Task: estimate the r2SCAN, from the Fermi surface result for orthorhombic Y₃As₂Se (space group #71).
Answer: average unscreened plasma frequency 4.19 eV

Q: What does r2SCAN+rVV10 give for tetragonal GaIn₂ (space group #140)?
A: The calculated density is 7.11 g/cm3, the energy of cohesion is 2.73 eV per atom and the density of states at the Fermi level is 0.38 per eV per atom.

Task: estimate the DFT-HSE06 result for Ca2SiO4 (space group Fd-3m).
Answer: computed Eg 4.0 eV

Q: What does r2SCAN+rVV10 give for CdZn3Se4 (space group P-43m)?
A: The ΔHf is -0.8 eV per atom.